Simulation summary

Formula  Symmetry  Method  Result
PdAgBr5  C2/c  HSE06  size of the largest magnetic moment inside any silver atomic sphere 0.27 Bohr magnetons; size of the largest magnetic moment inside any bromine atomic sphere 0.22 Bohr magnetons
Fe4CaSr3O12  P4/mmm  HSE06  size of the largest magnetic moment inside any iron atomic sphere 3.51 Bohr magnetons
WTiAgO6  C2/c  HSE06  size of the largest magnetic moment inside any silver atomic sphere 0.54 Bohr magnetons
VTh3N6  Cmc2_1  HSE06  size of the largest magnetic moment inside any nitrogen atomic sphere 0.38 Bohr magnetons
CrHCl4  C2/c  HSE06  size of the largest magnetic moment inside any chromium atomic sphere 2.76 Bohr magnetons
PaCaRa2O6  C2/m  HSE06  size of the largest magnetic moment inside any oxygen atomic sphere 0.18 Bohr magnetons
SnIn2MnCl6  R-3  HSE06  size of the largest magnetic moment inside any manganese atomic sphere 4.47 Bohr magnetons
In2ZrNb2S6  R32  HSE06  size of the largest magnetic moment inside any niobium atomic sphere 0.21 Bohr magnetons; size of the largest magnetic moment inside any zirconium atomic sphere 0.14 Bohr magnetons
Ti4MgO8  P1  HSE06  size of the largest magnetic moment inside any titanium atomic sphere 0.65 Bohr magnetons
C10H22Cl2CuN2  C2  HSE06  size of the largest magnetic moment inside any copper atomic sphere 0.63 Bohr magnetons
lead manganite  C2/c  HSE06  size of the largest magnetic moment inside any manganese atomic sphere 2.60 Bohr magnetons
Nb3Ba4O12  P6_3mc  HSE06  size of the largest magnetic moment inside any oxygen atomic sphere 0.12 Bohr magnetons